Calculated properties

According to r2SCAN+rVV10, neutral Te on the Ti site in MoTiTe$_4$ (P$\bar{6}$m2, #187) (24 atoms per supercell) has a near-Fermi-level density of states (DOS, window half-width ≈ 0.4 eV) of 0.291 states/eV per atom.